- Hf<sub>2</sub>ZrCN<sub>2</sub>(110) surface (I4mm, tetragonal), t<sub>film</sub> = 9.1 Å: r2SCAN surface energy 1.7 J/m²
- Sc2Sb4Se6Te3 (P1), neutral Sc vacancy (next to 6 Se), 30-atom cell: PBE+D3(BJ) calculated gap between filled and empty levels 0.000 eV